According to r²SCAN, Ni2Ga2Al in P-3m1, No. 164 has an atomic volume of 13.5 A^3/atom.
According to r²SCAN, Se substituting for O in RbPO2H2 in Pnma (1 in 16) has a calculated maximum gap around the Fermi energy of 4.736 eV and a calculated HOMO-LUMO gap of 4.736 eV.
At the r²SCAN level, a neutral Te monovacancy (VTe) (3-fold site) in Ca2NiTe4O10Cl2 in P-1, No. 2 (simulation box of 38 atoms) shows a total magnetization of the cell of 4 μ_B and a largest single-site spin moment (m_max) of 0.917 μ_B.
According to r2SCAN+SOC, LaCu6Si2 in P4/mmm (remark: doubtful: it includes the strain energy of another functional's geometry) has an enthalpy of formation of -0.30 eV atom⁻¹.
At the HISS level, V2AgO6 (100) in P-1, No. 2 (d_slab = 10.4 Å) (remark: doubtful) shows an electron affinity of 6.02 eV.
At the HSE06 level, Se substituting for O (site 2 of 3) in CaMg3C4O12 in R32 (1 in 24) shows a lattice constant a of 9.688 Å, a c of 8.143 Å, an average distance from the dopant site to its nearest neighbor of 1.838 Å and a volume change per atom of 6.580 %.
According to r2SCAN+rVV10, a 2D sheet of MnCoTe2 in P-4m2, No. 115 (3 monolayers) has a DOS near E_F (about ±0.2 eV) of 0.557 states/eV per atom, a spin polarisation of the electronic states near the Fermi level of 7.61 % and a largest single-site spin moment (m_max) of 3.671 μ_B.
At the PBEsol level, a (101) film of Fe8N (about 8 Å thick, with Mn for the outermost Fe) shows a magnetization M of 2.12 μ_B/atom.
At the PBEsol level, a P dopant on a C site (PC) (site 2 of 2) in Si8C7Ge in F-43m, No. 216 (1/28 substitution) (remark: doubtful: the moment doesn't fit the electron count, so bands are partly filled on this k-mesh) shows a total magnetization of the cell of 0.736 μ_B and a largest single-site spin moment (m_max) of 0.006 μ_B.
At the PBEsol level, a Bi dopant on a W site (BiW) in alpha-tungsten diphosphide (1/12 substitution) shows a substitution energy of 5.35 eV.
According to HSEsol, a Hf dopant on a Sr site (HfSr) (site 1 of 2) in BaSr2Cu in R3m, No. 160 (1/14 substitution) has a DOS near E_F (about ±0.4 eV) of 0.894 states/eV per atom.
At the HSE06+D3 level, AgCoCl3 in Cmc21, No. 36 (remark: not the ground state) shows a lattice constant a of 3.800 Å, a unit cell dimension b of 20.62 Å, a c of 6.370 Å, a volumetric mass density of 3.634 g/cm3, a mean nearest-neighbour (NN) spacing of 2.343 Å and a mean interlayer spacing ⟨d⟩ of 10.31 Å.